First-principles data

Task: estimate the PBEsol+U result for Cs₂TlVSe₄ (space group I-42m) (at 2 gigapascals).
Answer: theoretical smallest valence-to-conduction band gap at the same k-point 1.821 eV

Q: What does GGA-PBEsol give for Heusler MnPd₂In (at 5 gigapascals)?
A: The wavenumber of the lowest-lying optical phonon at the Brillouin zone centre (negative if imaginary) is 131.9 cm^-1.

When Nb (Im-3m) is measured, the band gap is 0 eV (a metal, no gap).
Task: estimate the rMS-RPBEl result for ω-Nb.
Answer: theoretical electronic band gap 0.0 eV

Q: What does rev-vdW-DF2 give for Sc₂Pt₃Zn (space group P-3m1) (remark: doubtful: it includes the strain energy of another functional's geometry)?
A: The heat of formation is -1.0 eV per atom.